Calculated properties

hydrogen-passivated Si(100)-2×1 surface with a single H on every dimer atom, surface Si atom (bonded to 3 Si, and to In of the adsorbate; level with the adsorbate-free surface's top heavy atom) beside the adsorbed product of the step Si-H* + InMe3 → Si-InMe2* + CH4, surface concentration Γ = 0.85 nm⁻² by r²SCAN+rVV10 (remark: the product may have lower forms) -> shortest Si-Si bond distance 2.36 Å, Si-Si bond length (max) 2.41 Å, Si–In(ads) bond length 2.59 Å